## MgCaO<sub>4</sub> [P2<sub>1</sub>/c, #14]
r²SCAN+rVV10 results
remark: doubtful: it includes the strain energy of another functional's geometry
energy relative to the composition-weighted average of MgO<sub>2</sub> and CaO<sub>2</sub> in their Pa-3 forms: 21.11 meV/atom

## Mg<sub>3</sub>CaO<sub>8</sub> [R-3, #148]
HSE06 results
energy relative to the composition-weighted average of MgO<sub>2</sub> and CaO<sub>2</sub> in their Pa-3 forms: 16.45 meV/atom